Simulation summary

At the B3LYP-D4/C-PCM level, the first transition state in the aqueous cleavage of the Ge-Ge bond of GeH2F-GeH3 (a cluster model of germanium) by water (3 further explicit waters, in pure water, associative path; at this point: Ge-O forms and 2 H transfers) shows a Ge-Ge distance (bond to the leaving group) of 2.434 Å, a magnitude of the imaginary frequency of 178 cm-1, a Ge-O distance (forming bond) of 2.084 Å and an angle between the forming bond and the bond to the leaving group of 91 degrees. According to harmonic transition-state theory on r2SCAN+rVV10//rev-vdW-DF2, dissociative splitting of B2(ads) to 2 B(ads) over Al-terminated RuAl (100) (remark: the same calculation in rev-vdW-DF2 missed its lab check on barriers; the saddle has no imaginary mode on a rigid slab) has a log10 of the forward rate constant in s⁻¹ (200 °C) of -4.8, a log10 of the forward rate constant in s⁻¹ (300 °C) of -1.6 and a log10 of the forward rate constant in s⁻¹ (400 °C) of 0.7. According to r2SCAN+rVV10, fluorinated wz-ZnO(10-10) (11.9 F/nm²) with adsorbed CHF3 (molecular adsorption, coverage 0.75 nm⁻²) (remark: the surface is metastable, as it has a lower form) has a deformation energy of the surface of 0.05 eV, a deformation energy of the adsorbate of 0.02 eV, an interaction energy of the deformed adsorbate and surface of -0.50 eV, a nonlocal dispersion term of the adsorption energy of -0.20 eV, a zero-point energy change on adsorption of 0.02 eV and a highest harmonic wavenumber of the adsorbate of 3148 cm-1. According to r2SCAN+rVV10, one Ir atom on free-standing pristine graphene sheet under 4% biaxial tension (relaxed adsorption geometry) has a Bader charge of Ir of 0.15 e, a Hirshfeld moment of Ir of 1.02 μB, a net spin moment of 1 μB and a shortest Ir-C distance of 2.05 Å. According to HSE06 on r2SCAN+rVV10 geometries, In- and Ta-codoped o-Hf0.5Zr0.5O2 (Pca2₁), In at 3.12% and Ta at 3.12% of the cation sublattice (unstressed, one Hf15Zr15InTaO64 SQS, uniform polarization inversion, polar → tetragonal → reversed polar) has a theoretical band gap (at the transition state) of 5.61 eV. According to CCSD(T) with measured sublimation enthalpies and rev-vdW-DF2's formation energy of the solid, the reaction Ni(acac)2(g) + 2 SiH4(g) → NiSi2(s) + 2 CH3C(O)CHCCH2(g) + 3 H2(g) + 2 H2O(g) (acac: acetylacetonate) has a reaction enthalpy at 298 K of 1.60 eV. At the rev-vdW-DF2 level, Ti(NH2)(ads) on TiN(100) with N/Ti termination shows a shortest bond from adsorbate Ti to surface N of 1.87 Å, a shortest bond from adsorbate Ti to surface Ti of 2.80 Å, a shortest bond from adsorbate N to surface Ti of 2.25 Å, a Ti-N bond length within the adsorbate of 2.01 Å and a longest N-H bond length within the adsorbate of 1.03 Å. At the PBEsol on HSE06 geometries level, interstitial H (charge +1; 5.0 Å into the amorphous InGaZnO4 from the interface; nearest its centre are H at 0.0 Å, O at 1.0 Å and O at 2.0 Å) in a stack of model 2 of an amorphous SiO2 film on amorphous InGaZnO4 (remark: atoms' shifts narrowly missed their lab check; one small model of the interface; includes a wider rearrangement of the stack) shows an initial-state O 1s binding-energy shift caused by the defect (mean over 2 atoms 3.2 Å from the defect's centre) of 0.20 eV and an initial-state Ga 2p binding-energy shift caused by the defect (one atom 3.2 Å from the defect's centre) of 0.13 eV. At the ωB97M-V//PBE0-D3(BJ) level, gaseous IrCp(CO)(thf) (thf: tetrahydrofuran) shows a ground-state spin multiplicity of 1. At the scalar-relativistic Hartree-Fock level, a free pair of neutral cobalt and lead atoms (state: lowest found, energy reference: free atoms) (remark: not checked against measurements) shows an interaction energy (0.8 Å apart) of 487.5 eV and an interaction energy (0.9 Å apart) of 304.7 eV. At the RPBE//rev-vdW-DF2 level, the reaction COOH* → CO2* + H* on Al-terminated θ-CuAl2(001) shows an activation barrier from the adsorbed reactant of 0.90 eV. According to CCSD(T)//ωB97X-D3(BJ), dissociative electron ionisation of an isolated CF3OCF3 molecule into CF3OCF2⁺, atomic fluorine and 2 outgoing electrons (parent molecule: bis(trifluoromethyl) ether) has a thermochemical threshold energy at 0 K of 13.55 eV. At the r2SCAN+rVV10 with PBEsol's Born charges and ε∞ level, anatase TiO2 with 2 Mg for Ti and 4 Ta for Ti in 12 formula units (lowest arrangement found, stress-free, space group P-1, the ideal anatase cell's axes a ≤ b, single domain at 0 K and fixed strain) (remark: this method missed its lab check) shows a permittivity between fields of ±1 MV/cm (along a) of 43.9, a polarization induced by 1 MV/cm (along a) of 3.80 μC/cm² and an energy density stored at 1 MV/cm (along a) of 1.88 J/cm³. According to r2SCAN+rVV10, ZrO2 (Pbcn, SG 60) with tin at 37.5% of cation sites (stress-free, Zr20Sn12O64 SQS supercell, one configuration) (remark: not checked against measurements) has a shortest edge of the pseudocubic cell of 4.927 Å, a middle edge of the pseudocubic cell of 5.199 Å and a longest edge of the pseudocubic cell of 5.674 Å. At the transition-state theory on HSE06-D3(BJ)//r2SCAN+rVV10 level, the reaction Te (adatom) + P (top layer) → Te (top layer) + P (adatom) (an adatom's exchange into the top layer) on clean GaP(110) (1.25 nm² cell) (remark: not checked against measurements; a lower path may exist) shows a log10 of the rate constant of crossing the barrier in s⁻¹ (400 °C) of -1.8, a log10 of the rate constant of crossing the barrier in s⁻¹ (550 °C) of 0.9 and a log10 of the rate constant of crossing the barrier in s⁻¹ (700 °C) of 2.8. According to B2GP-PLYP-D3(BJ)//ωB97X-D3(BJ), gaseous GeMe2F2 (name: difluorodimethylgermane) (remark: not checked against measurements) has a vertical ionization energy of 11.33 eV and an adiabatic ionization energy of 10.51 eV. At the HSE06 level, NiPt2Ge (space group Fmmm) (r2SCAN-optimized geometry with lattice parameters a < b < c) shows a mean Fermi velocity of 4.00 ×10⁵ m/s. According to r2SCAN on HSE06 geometries, a Mg atom occupying a Si lattice site in 4H-silicon carbide (4H polytype, charge -1, spin 1/2, on the quasi-cubic site of Si, about Cs symmetry, nucleus: Mg with 4 C at 2.06 to 2.18 Å, part of the defect, 2.18 Å from the atom with the most spin) (remark: the isotropic part lacks core polarization) has an isotropic ²⁵Mg hyperfine coupling a of 4.41 MHz and an axial ²⁵Mg hyperfine coupling b (A∥ = a + 2b) of -2.82 MHz. At the r²SCAN level, P-substituted 3C-SiC (F-43m) at a doping level of 1.8×10²¹ atoms/cm³ (3.7% of Si lattice positions) (neutral dopants arranged periodically, fixed undoped r2SCAN cell, without spin-orbit interaction) (remark: the same calculation in HSE06 missed its lab check) shows a theoretical change in the band gap on doping (between the host-like band edges) of -0.025 eV. At the r²SCAN level, antimony substituted for silicon at the (131) twin boundary in C54-structured TiSi2 (occupying the Si site 1.4 Å away from the GB plane, solute areal density 1/(0.73 nm²), shortest axis a, longest axis c) (remark: not checked against measurements) shows a segregation energy from a substitutional site in bulk TiSi2 (negative if bound) of 0.26 eV. At the r2SCAN ΔSCF on r2SCAN+rVV10 geometries level, a Ti atom (in Cl3H2HfO3Ti; bonded to 2 O and 3 Cl) of the adsorbed product of the step Hf-O-H* + TiCl4 → Hf-O-TiCl3* + HCl (earlier: HfCl4 binds at O-H and loses Cl as HCl, then H2O replaces the grafted group's Cl with OH, releasing HCl (three times)) on α-cristobalite SiO2(101) with 4.9 single silanols per nm² (coverage 0.61 per nm²) (remark: not checked against measurements; the product may have lower forms; less sure for a transition metal in a compound) shows a core-level Ti 2p3/2 binding-energy shift (relative to Ti bonded to 4 Cl in gaseous TiCl4) of -1.03 eV, an initial-state part of the Ti 2p3/2 shift (relative to Ti bonded to 4 Cl in gaseous TiCl4) of -0.37 eV and a final-state (screening) part of the Ti 2p3/2 shift (relative to Ti bonded to 4 Cl in gaseous TiCl4) of -0.66 eV. According to HSE06-D3(BJ)//r2SCAN+rVV10, H2 adsorbed on Cu2O(100) with 5.6 bridging OH per nm² (a model of copper's native oxide), carrying the product of O-H* + Ru(PhEt)(Et-chd) → O-Ru(PhEt)(Et-chd·H)* (surface cell area 1.43 nm²) (remark: not checked against measurements) has a molecular adsorption energy (negative if bound) of -0.13 eV. According to HSE06 on r2SCAN+rVV10 geometries, wurtzite Al0.75Sc0.25N with Gd on 12.5% of the cation sites (stress-free, one quasi-random Al30Sc12Gd6N48 cell, lowest unconstrained path found for polarization reversal in 48 formula units) (remark: not checked against measurements) has a switching barrier of 44.6 meV per formula unit. According to HSE06 on r2SCAN geometries, one extra Al atom in amorphous SiC:H containing 42% H (most stable site in each amorphous cell, cell-averaged) (remark: not checked against measurements; the glass is a bond-switching model) has a transition level above valence band (+1/0) of 1.74 eV.